Calculated properties

formula	symmetry	case	theory	remark	result
NaCrSe2	R3m	(11-20) surface, 9.3 Å film	hybrid DFT (HSE06)	-	E_vac − E_CBM 4.10 eV
AlGaPSb	No. 6	-	DFT (LDA)	-	volume per atom 24.0 Å3/atom
Co2Ir	No. 187	-	PBEsol+DMFT	not the ground state	highest long-lived on-site d-electron moment in the paramagnetic (PM) phase 0.846 Bohr magnetons; largest unscreened (instantaneous) d-shell local moment 1.638 Bohr magnetons; quasi-particle mass in units of the bare band mass 2.049
Hg3SSe2	No. 36	(100) surface plane, 19.2 Å slab	hybrid DFT (HSE06)	-	ionization potential (IP) 5.82 eV
Cu3ScY2	No. 123	(101) surface plane, 15.9 Å slab	DFT-PBEsol	-	electronic density of states near the Fermi level (within about 0.2 eV) 0.747 states/eV per atom
Ga2TeSe4	C2/m	-	HSE06+D3(BJ)	doubtful: the cell and its end members may not have kept one structure	mixing enthalpy with respect to C2/m Ga2Se5 and C2/m Ga2Te5 -72.38 meV per atom
Cu3AsS4	Pmn21	Sb substituting for S (site 2 of 3), 1 in 16	DFT-PBEsol	-	substitution energy 1.53 eV
ErFe2Si2	No. 139	(100) surface plane, 5.8 Å slab	DFT-PBEsol	-	electronic density of states near the Fermi level (within about 0.2 eV) 2.297 states/eV per atom; spin polarization P close to the Fermi level -69.94 %; maximum spin magnetic moment on a single atom 2.591 Bohr magnetons